First-principles data

With PBE, we obtain for SnWO5 (space group I4mm) a theoretical band gap of 2.06 eV. With r2SCAN, we obtain for VTa₃N₄O₄ (space group Cm, monoclinic) (ε_[010] = +3%, uniaxial) a volume of 13.2 Å³ per atom. Calculations on In₂PN (space group P4̄m2, tetragonal) (at 2 gigapascals) with WC yield a lowest optical phonon at the zone centre (negative if imaginary) of 78.12 cm⁻¹. Calculations on SnPb2SeTe2 (space group P-3m1) (+2.4% uniaxial strain along [11-20]) with PBEsol yield an energy relative to the unstrained cell of 2.897 meV/atom and a uniaxial stress, positive in tension of 1.262 GPa. Calculations on Sr2PbNbO6 (space group P4/mmm) (on the lattice of Sr2TiNbO6) with PBEsol yield a density of states within about 0.2 eV of the Fermi level of 0.265 states/eV per atom. With PBEsol, we obtain for CuFeLi₂O₄ (space group I4̄m2, tetragonal) (-1.5% strain along [001], no Poisson relaxation) a net magnetic moment of 0.46 μB per atom. Calculations on AlB₃N₃P (space group Pmm2, orthorhombic) with revPBE+D3(BJ) yield a hole mass (harmonic mean over directions) of 0.916 m_e. Calculations on ordered PbSe₀.₅Te₀.₅ (space group P4̄m2, tetragonal) with PBEsol yield a volume of 42.6 Å³ per atom.